Within r2SCAN, CaCH₂O₃Cl (C2/m, monoclinic) (-1% biaxial strain in the (001) plane) is found to have an energy relative to the unstrained cell of 1.428 meV/atom and a mean in-plane stress, positive in tension of -1.602 GPa.

CdMnO2 (R-3m) (-2.4% biaxial strain in the (0001) plane) was studied in SevenNet-l3i5 (machine-learned potential), where its energy relative to the unstrained cell equals 8.086 meV/atom and its mean in-plane stress, positive in tension equals -4.356 GPa.

Within PBE+D3(BJ), kochkarite (Bi₄PbTe₇) (P3̄m1, trigonal) (+1.5% biaxial strain in the (0001) plane, other dimensions held) is found to have an energy relative to the unstrained cell of 4.154 meV/atom and a mean in-plane stress, positive in tension of 1.327 GPa.

In₃Ag₅Sb₄ (Pmm2, orthorhombic) (+5.4% shear strain between [001] and [010]) was studied in PBEsol, where its energy relative to the unstrained cell equals 2.754 meV/atom and its shear stress equals 0.476 GPa.

wurtzite aluminium nitride (P6₃mc, hexagonal) (-1.6% biaxial strain in the (10-10) plane) was studied in MEAM (force field), where its energy relative to the unstrained cell equals 4.709 meV/atom and its mean in-plane stress, positive in tension equals -4.287 GPa.

SnHf₂GeO₈ (Cmmm, orthorhombic) (+1% biaxial strain in the (001) plane) was studied in MACE-MPA-0 (machine-learned potential), where its energy relative to the unstrained cell equals 2.247 meV/atom and its mean in-plane stress, positive in tension equals 2.981 GPa.

Ba₂FeTaO₆ (barium iron tantalate) (P4/mmm, tetragonal) (-1.5% biaxial strain in the (001) plane) was studied in PET-OMat-S (machine-learned potential) (remark: not the ground state), where its energy relative to the unstrained cell equals 6.189 meV/atom and its mean in-plane stress, positive in tension equals -4.902 GPa.

TiBaTe₃ (P6₃/mmc, hexagonal) (+2% biaxial strain in the (0001) plane, other dimensions held) was studied in PET-MAD-S 1.6 (machine-learned potential), where its energy relative to the unstrained cell equals 6.348 meV/atom and its mean in-plane stress, positive in tension equals 1.502 GPa.

orthorhombic strontium zirconium oxide (Pnma, orthorhombic) (+0.75% biaxial strain in the (001) plane) was studied in PBEsol, where its energy relative to the unstrained cell equals 1.254 meV/atom and its mean in-plane stress, positive in tension equals 2.015 GPa.

Within MACE-MPA-0 (machine-learned potential), Ni₂CoIrSi₄ (Pm, monoclinic) (-3% biaxial strain in the (001) plane) is found to have an energy relative to the unstrained cell of 21.21 meV/atom and a mean in-plane stress, positive in tension of -9.314 GPa.

Within PET-OMAD-S (machine-learned potential), Pb₃GeSn₂ (Imm2, orthorhombic) (+3% shear strain between [100] and [010]) is found to have an energy relative to the unstrained cell of 0.881 meV/atom and a shear stress of 0.263 GPa.

Within rev-vdW-DF2, MoWSeSTe₂ (P3m1, trigonal) (+3% biaxial strain in the (0001) plane) is found to have an energy relative to the unstrained cell of 22.11 meV/atom and a mean in-plane stress, positive in tension of 5.173 GPa.

SiO₂ (silicon dioxide) (C2/c, monoclinic) (-0.8% uniaxial strain along [001]) was studied in non-SCC DFTB (tight binding), where its energy relative to the unstrained cell equals 0.105 meV/atom and its uniaxial stress, positive in tension equals -0.290 GPa.

Within rev-vdW-DF2, Sn₃Ti₂S₁₀ (C2/m, monoclinic) (+0.75% uniaxial strain along [010]) is found to have an energy relative to the unstrained cell of 0.456 meV/atom and a uniaxial stress, positive in tension of 0.883 GPa.

Within PBEsol, PbTa₂O₆ (lead metatantalate) (Pnma, orthorhombic) (+1.6% uniaxial strain along [001]) is found to have an energy relative to the unstrained cell of 1.490 meV/atom and a uniaxial stress, positive in tension of 2.395 GPa.

Within r2SCAN, In₄Sb₃I₃ (P2/m, monoclinic) (-2.25% biaxial strain in the (001) plane, other dimensions held) (remark: doubtful: it includes the strain energy of another functional's geometry) is found to have an energy relative to the unstrained cell of 21.98 meV/atom.

MgZn6O7 (C2/m) (+1.2% uniaxial strain along [010]) was studied in rigid-ion Morse (force field), where its energy relative to the unstrained cell equals 1.135 meV/atom and its uniaxial stress, positive in tension equals 3.303 GPa.

Within PET-OMat-S (machine-learned potential), spinel cadmium thiochromite (-1% biaxial strain in the (001) plane) is found to have an energy relative to the unstrained cell of 1.064 meV/atom and a mean in-plane stress, positive in tension of -0.914 GPa.

Within MACE-MPA-0 (machine-learned potential), SnCdCu₂O₄ (P3̄m1, trigonal) (-0.8% biaxial strain in the (11-20) plane) is found to have an energy relative to the unstrained cell of 1.145 meV/atom and a mean in-plane stress, positive in tension of -1.538 GPa.

Within r2SCAN, ZnCdMgO₃ (Cm, monoclinic) (+1% biaxial strain in the (001) plane) is found to have an energy relative to the unstrained cell of 1.136 meV/atom and a mean in-plane stress, positive in tension of 1.448 GPa.

ZrNb3 (Cmmm) (+2.4% biaxial strain in the (001) plane, other dimensions held) was studied in PET-OMat-S (machine-learned potential), where its energy relative to the unstrained cell equals 18.80 meV/atom and its mean in-plane stress, positive in tension equals 6.193 GPa.

Within PET-MAD-S 1.6 (machine-learned potential), BaSrTi₂O₆ (BST 50/50) (Imm2, orthorhombic) (+1.2% uniaxial strain along [100]) is found to have an energy relative to the unstrained cell of 1.194 meV/atom and a uniaxial stress, positive in tension of 2.543 GPa.

2H-tungsten telluride (P6₃/mmc, hexagonal) (-4.5% biaxial strain in the (0001) plane, other dimensions held) was studied in PBE+rVV10L, where its energy relative to the unstrained cell equals 56.67 meV/atom and its mean in-plane stress, positive in tension equals -8.767 GPa.

Within r2SCAN+rVV10, Sn₂Si₃C₄Ge (Cm, monoclinic) (+3% biaxial strain in the (001) plane) is found to have an energy relative to the unstrained cell of 24.35 meV/atom and a mean in-plane stress, positive in tension of 8.548 GPa.